Crystal, Space group, System, Method, Remark, Result
MoBr4 adsorbate on a tetragonal MoSi2(112) slab with Si termination and a pre-existing Br adlayer of 6.5 atoms nm⁻², -, surface cell area 1.24 nm², RPBE//rev-vdW-DF2, the same calculation in rev-vdW-DF2 missed its lab check on clean surfaces; the surface itself rearranges; it may split as it lands; the layer has a lower arrangement that the search missed; it binds differently on the clean surface, change in adsorption energy from the clean surface (positive if weaker) 1.63 eV
Hf0.5Zr0.5O2 on Si(001) with an interfacial SiO2 layer, -, Si atom (bonded to 4 O at 1.62 to 1.75 Å; 2.5 Å from the defect's centre; 1.7 Å into the amorphous SiO2 from the Si/SiO2 interface at the channel's lower face) at an O vacancy (charge +2; 1.7 Å into the amorphous SiO2 from the SiO2/Hf0.5Zr0.5O2 interface nearest the channel's lower face) in a stack, r²SCAN ΔSCF on HSE06 geometries, atoms' shifts narrowly missed their lab check; one small model of the interface; a final state kept from drawing electrons into an empty level; the frozen core made Si's shifts 12% too large in test molecules; not converged with the cell's size, core-level Si 2p binding-energy shift (relative to the same atom without the defect) 0.76 eV
zinc-blende GeSi, F-43m, "interstitial F, ordered model, charge +1, no free-carrier scattering, 1e20 defects/cm³", r²SCAN + T-matrix and Boltzmann transport, "this method missed its lab check on dopants that give free carriers; the real, disordered material conducts heat much less well; rough, as an atom is too loosely held to be harmonic; its structure depends on the supercell's size", "lattice thermal conductivity at 300 K (with only the defect's force-constant change, as if it had no mass) 52.2 W/(m K)"
"Zn and Hf co-doped wurtzite GaN (8.33% and 8.33% of cation sites, respectively)", -, "(0001) epitaxial film, +2% biaxial strain, alloy modeled by one Ga40Zn4Hf4N48 SQS", r²SCAN+rVV10, -, effective coordination number of Ga 4.0; mean bond length of Ga 1.966 Å; effective coordination number of Zn 4.0; mean bond length of Zn 2.058 Å; effective coordination number of Hf 4.0; mean bond length of Hf 2.056 Å
rutile GeO2, P4_2/mnm, "Cr replacing Ge, μ_tot(q = 0) = 2 μB, μ_tot(q = -1) = 3 μB", r2SCAN, "such barriers missed their lab check, and real ones can be far lower", classical capture barrier from the configuration-coordinate curves (electron capture at charge 0) 0.11 eV; Marcus capture barrier (electron capture at charge 0) 0.12 eV; Marcus capture barrier (hole capture at charge -1) 0.04 eV
amorphous Ga-Zn-O with Ga:Zn = 1:1, -, "Zn atom (bonded to 4 O at 1.91 to 2.11 Å), defect-free quenched configuration #4", HSE06 on r²SCAN geometries, such values missed their lab check; a learned potential made the glass, quadrupole coupling C_Q of ⁶⁷Zn -32.5 MHz
"initially bare α-Al2O3(0001), after replacing 10.2 O per nm² by S", -, 1.37 nm² surface cell, r²SCAN+rVV10, "a rebuilt layer, which a real surface needn't reach; from a provisional projection", mean S-Al ICOHP (added S bonded to 3 Al) -4.95 eV; mean S-Al bond order ICOBI (added S bonded to 3 Al) 0.69
ZrO2 (polar orthorhombic Pca2₁) doped with Nd on 6.25% of the cation sublattice and charge-balanced by vacancies on 1.56% of O sites, -, "(001) film, 0% biaxial strain, Zr30Nd2O63 SQS cell, homogeneous polarization switching via the tetragonal phase", r2SCAN, the same calculation in r2SCAN+rVV10 missed its lab check; real films switch at far lower fields, intrinsic coercive field from the path's steepest slope (forward) 9.9 MV/cm; intrinsic coercive field from the path's steepest slope (backward) 5.0 MV/cm